Simulation summary

r2SCAN+U predicts that K2Cu2IrO6 (R-3m) has a sizes of spin moments (with spin-orbit coupling, Cu) of 0.31 μB.